Simulation summary

According to r2SCAN+SOC, intermetallic Y2Pt3PdZn2 in P3m1 has a ΔEf of -0.98 eV/atom.

According to DFT (PBEsol), Si6S5 in C2/m has a ΔEf of 0.01 eV/atom.